Calculated properties

## B<sub>2</sub>O<sub>4</sub>Pt (space group C2/c)
HSE06 results
remark: doubtful: it includes the strain energy of another functional's geometry
ΔE<sub>f</sub>: -1.65 eV atom⁻¹